Computed values

Q: What does RPBE give for the intrinsic stacking fault on (1 1 1) with displacement vector 1/6[1 1 -2] in fcc Al (remark: not checked against measurements)?
A: The stacking fault energy is 0.115 J/m².

Task: estimate the r2SCAN meta-GGA result for the intrinsic stacking fault on (1 1 1) with displacement vector 1/6[1 1 -2] in fcc Ir (remark: not checked against measurements).
Answer: stacking fault energy 0.439 J/m²